Calculated properties

According to r2SCAN molecular dynamics, the recoil ejection of AlCl from the surface of α-Al$_2$O$_3$ (0001) surface after substituting 2 Cl for O at 2.9 per square nanometre, starting from the bare surface (kick along the outward normal to the group fragment of 1 Al and 1 Cl as a whole with ligands that it shared with its neighbours, which has 3 Al-O and 1 Cl-Al bonds to the surface and whose Al lies 2.31 Å below the highest atom, 1.37 nm² cell at 0 K, one trajectory after a recoil of 22.56 eV) has a kinetic energy of the fragment of 1 Al and 1 Cl along the normal (at 6.5 fs) of 20.52 eV, a kinetic energy of the fragment of 1 Al and 1 Cl along the normal (at 13.23 fs) of 16.46 eV, a kinetic energy of the fragment of 1 Al and 1 Cl along the normal (at 20.39 fs) of 12.56 eV, a kinetic energy of the fragment of 1 Al and 1 Cl along the normal (at 29.53 fs) of 9.20 eV, a kinetic energy of the fragment of 1 Al and 1 Cl along the normal (at 39.61 fs) of 7.67 eV and a kinetic energy of the fragment of 1 Al and 1 Cl along the normal (at 50.59 fs) of 6.65 eV.